First-principles data

| Formula | Space group | Case | Theory | Remark | Result |
|---|---|---|---|---|---|
| Ni5O8 | C2/m | (1 0 0) face, film thickness 13.5 Å | vdW-DF2 | not the ground state; doubtful: the gap is so narrow that the bands may be crossed or inverted | computed energy gap 0.10 eV |
| FeCuSb2O6 | R3 | - | EV93 | doubtful: a reported test of magnetic order or of stability may not show what is said of it | highest spin magnetic moment among all atomic sites 3.905 μB |
| InGaAl2P4 | Pmm2 | Si_{Ga}, site fraction 1/4 | HSE06 | - | computed max. energy gap near EF 2.051 eV; computed energy of the lowest unoccupied state relative to the highest occupied state 0.000 eV |
| Cu3Sn | I4/mmm | (1 0 0) face, film thickness 7.7 Å | r²SCAN | doubtful | density of states within about 0.2 eV of the Fermi energy 0.412 states/eV per atom |
| AuO | C2/c | - | MACE-MPA-0 (machine-learned potential) | - | heat of formation -0.17 eV atom⁻¹ |
| MgCdS2 | Pmc21 | (0 1 0) face, film thickness 7.0 Å | PBEsol | - | computed energy gap 2.39 eV |
| TaWSe4 | P-6m2 | neutral F interstitial, 24-atom cell | LDA | - | density of states within about 0.4 eV of the Fermi energy 0.226 states/eV per atom |
| Pd3In | P63/mmc | neutral In-on-Pd antisite, 24-atom cell | rev-vdW-DF2 | - | density of states within about 0.4 eV of the Fermi energy 0.489 states/eV per atom |
| MnPd12Au3 | P4/mmm | - | OFR2 | - | density of states within about 0.4 eV of the Fermi energy 1.165 states/eV per atom; highest spin magnetic moment among all atomic sites 4.014 μB |
| TiVS4 | I41md | - | PBEsol | - | density of states within about 0.4 eV of the Fermi energy 0.569 states/eV per atom; Γ-point frequency of the computational cell's topmost phonon branch 416.2 cm-1 |
| LaYBiTe | R3m | (11-20) surface, 4.5 Å film | r²SCAN | - | vacuum work function 3.05 eV |
| In2Ga2Se3Te | - | Va_{Ga}^{0} (next to 1 In, 1 Se and 2 Te) in a sheet, 32-atom supercell | r²SCAN | doubtful | vacuum work function 5.90 eV |